Calculations on HgP2 in Pna21 with DFT (PBEsol) yield a volume of 22.5 Å³/atom. Calculations on trigonal MgZn2O3 in P3m1, no. 156 (+3% biaxial (0001) strain at constant perpendicular cell length) with PET-OMAD-S+D3(BJ) (machine-learned potential) yield an energy relative to the unstrained cell of 20.16 meV/atom and a mean in-plane stress, positive in tension of 8.718 GPa. With vdW-DF3-opt2, we obtain for hexagonal TiRu2 in P-6m2, no. 187 a volume of 14.3 Å³/atom. Calculations on wurtzite BeSe in P63mc, no. 186 (shear strain of +1.5% between the [1-100] and [11-20] directions) with evGW0@r²SCAN yield a calculated band gap of 4.49 eV. Experiment gives unstrained BeSe (F-43m) a band gap of 4.2 eV.